hexagonal zirconium ruthenium phosphide, r2SCAN structure by HSE06 + Boltzmann transport with a constant mean free path (remark: not checked against measurements) => transverse orbital magnetoresistance Δρ/ρ at Bλ = 100 T nm (averaged over three axes) 1.6 %, transverse orbital magnetoresistance Δρ/ρ at Bλ = 1000 T nm (averaged over three axes) 32 %, orbital Δρ$_∥$/ρ$_0$ averaged over three axes at Bℓ = 100 T·nm 0.72 %, orbital Δρ$_∥$/ρ$_0$ averaged over three axes at Bℓ = 1000 T·nm 15 %
Re3P4 in C2/m, r2SCAN structure, axes b < c < a by LAK + Boltzmann transport with a constant mean free path (remark: not checked against measurements) => transverse orbital magnetoresistance Δρ/ρ at Bλ = 100 T nm (averaged over three axes) 1.1 %, transverse orbital magnetoresistance Δρ/ρ at Bλ = 1000 T nm (averaged over three axes) 31 %, orbital Δρ$_∥$/ρ$_0$ averaged over three axes at Bℓ = 100 T·nm 0.78 %, orbital Δρ$_∥$/ρ$_0$ averaged over three axes at Bℓ = 1000 T·nm 22 %
Lu7 Te1 in Cmcm, No. 63, r2SCAN structure, axes a < b < c by r2SCAN with spin–orbit coupling + Boltzmann transport with a constant mean free path (remark: not checked against measurements; a lower, magnetic state may exist) => transverse orbital magnetoresistance Δρ/ρ at Bλ = 100 T nm (averaged over three axes) 3.2 %, transverse orbital magnetoresistance Δρ/ρ at Bλ = 1000 T nm (averaged over three axes) 120 %, orbital Δρ$_∥$/ρ$_0$ averaged over three axes at Bℓ = 100 T·nm 0.41 %, orbital Δρ$_∥$/ρ$_0$ averaged over three axes at Bℓ = 1000 T·nm 6.5 %
AuCu3-type MgPd$_3$, r2SCAN structure by HSE06 + Boltzmann transport with a constant mean free path (remark: not checked against measurements) => transverse orbital magnetoresistance Δρ/ρ at Bλ = 100 T nm (averaged over three axes) 2.1 %, transverse orbital magnetoresistance Δρ/ρ at Bλ = 1000 T nm (averaged over three axes) 46 %, orbital Δρ$_∥$/ρ$_0$ averaged over three axes at Bℓ = 100 T·nm 0.56 %, orbital Δρ$_∥$/ρ$_0$ averaged over three axes at Bℓ = 1000 T·nm 7.3 %
Ga8 Ir3 Lu3 in Immm, No. 71, r2SCAN structure, axes a < b < c by PBEsol + Boltzmann transport with a constant mean free path (remark: not checked against measurements) => transverse orbital magnetoresistance Δρ/ρ at Bλ = 100 T nm (averaged over three axes) 3.7 %, transverse orbital magnetoresistance Δρ/ρ at Bλ = 1000 T nm (averaged over three axes) 90 %, orbital Δρ$_∥$/ρ$_0$ averaged over three axes at Bℓ = 100 T·nm 1.8 %, orbital Δρ$_∥$/ρ$_0$ averaged over three axes at Bℓ = 1000 T·nm 27 %
ScRuSi in Pnma, r2SCAN structure, axes b < a < c by HSE06 + Boltzmann transport with a constant mean free path (remark: not checked against measurements) => transverse orbital magnetoresistance Δρ/ρ at Bλ = 100 T nm (averaged over three axes) 1.4 %, transverse orbital magnetoresistance Δρ/ρ at Bλ = 1000 T nm (averaged over three axes) 40 %, orbital Δρ$_∥$/ρ$_0$ averaged over three axes at Bℓ = 100 T·nm 0.75 %, orbital Δρ$_∥$/ρ$_0$ averaged over three axes at Bℓ = 1000 T·nm 16 %
La2 Ni2 Zn1 in Immm, No. 71, r2SCAN structure, axes a < b < c by PBEsol + Boltzmann transport with a constant mean free path (remark: not checked against measurements) => transverse orbital magnetoresistance Δρ/ρ at Bλ = 100 T nm (averaged over three axes) 2.5 %, transverse orbital magnetoresistance Δρ/ρ at Bλ = 1000 T nm (averaged over three axes) 60 %, orbital Δρ$_∥$/ρ$_0$ averaged over three axes at Bℓ = 100 T·nm 0.98 %, orbital Δρ$_∥$/ρ$_0$ averaged over three axes at Bℓ = 1000 T·nm 24 %
Ca1 Ge2 Li1 in Pnma, No. 62, r2SCAN structure, axes b < a < c by LAK + Boltzmann transport with a constant mean free path (remark: not checked against measurements) => transverse orbital magnetoresistance Δρ/ρ at Bλ = 100 T nm (averaged over three axes) 0.52 %, transverse orbital magnetoresistance Δρ/ρ at Bλ = 1000 T nm (averaged over three axes) 19 %, orbital Δρ$_∥$/ρ$_0$ averaged over three axes at Bℓ = 100 T·nm 0.18 %, orbital Δρ$_∥$/ρ$_0$ averaged over three axes at Bℓ = 1000 T·nm 5.0 %